Al2 Ga3 In1 N6 in R3 by r²SCAN → computed band gap 2.45 eV
Al3 Ni1 Ti2 in Cmmm by PBEsol → formation energy -0.46 eV/atom